[revPBE+D3] alpha-scandium: site-resolved spin magnetic moment of Sc = 0.00 μ_B
[optB86b-vdW] Co2Sc (Fd-3m): site-resolved spin magnetic moment of Sc = 0.20 μ_B, site-resolved spin magnetic moment of Co = 1.02 μ_B